r²SCAN ΔSCF on r²SCAN+rVV10 geometries run on dehydrated amorphous SiO2 with strained, exposed Si sites and 1.4 free OH/nm², O atom (in Cl4MoO; bonded to Mo, and to Si of the surface) of reacted MoOCl4 (inserted into a surface Si-O bond), adsorption density 0.69 nm⁻² (remark: not checked against measurements; one small patch, and a learned potential made the glass; the surface is metastable, as it has a lower form; other products may be lower) finished: core-level O 1s binding-energy shift (relative to O bonded to Mo in gaseous MoOCl4) = -1.55 eV, initial-state part of the O 1s shift (relative to O bonded to Mo in gaseous MoOCl4) = -1.10 eV, final-state (screening) part of the O 1s shift (relative to O bonded to Mo in gaseous MoOCl4) = -0.45 eV
r²SCAN ΔSCF on r²SCAN+rVV10 geometries run on 2×1-reconstructed Si(100) slab with both atoms of every dimer singly H-terminated, O atom (bonded to 2 Si of the surface) of reacted N2O (split into N2 (with no bond to the surface) and O (on Si)), adsorption density 0.85 nm⁻² (remark: not checked against measurements; other products may be lower) finished: core-level O 1s binding-energy shift (relative to O bonded to N in gaseous N2O) = -5.81 eV, initial-state part of the O 1s shift (relative to O bonded to N in gaseous N2O) = -2.46 eV, final-state (screening) part of the O 1s shift (relative to O bonded to N in gaseous N2O) = -3.35 eV
HSE06 ΔSCF run on amorphous HfO2 on an amorphous SiO2 substrate, O atom (bonded to 1 Si at 1.62 Å and 1 Hf at 1.97 Å with an angle of 132°; 2.4 Å from the defect's centre; 1.5 Å into the amorphous SiO2 from the interface) at interstitial H (charge -1; 2.3 Å into the amorphous SiO2 from the interface) in a stack (remark: atoms' shifts narrowly missed their lab check; one small model of the interface; includes this model's interface dipole) finished: core-level O 1s binding-energy shift (relative to the mean line inside the amorphous HfO2 without the defect) = -0.18 eV
HSE06 ΔSCF on r²SCAN geometries run on amorphous In-Ga-Zn-O (In:Ga:Zn = 10:1:1), O atom (of a hydroxyl; neighbours In at 2.12 Å (which has 6 O), In at 2.20 Å (5 O); H at 0.968 Å; 0.97 Å from the defect) at an O vacancy holding two H (charge +2; as one H on metal and a hydroxyl; the missing O was bonded to 3 In; nearest metals In at 1.8 Å, In at 2.3 Å, In at 2.3 Å, In at 3.2 Å and In at 3.6 Å) (remark: a learned potential made the glass; without the cell's charged background, about 0.2 eV higher per unit of positive charge) finished: core-level O 1s binding-energy shift (relative to its element's mean in the defect-free film) = 1.72 eV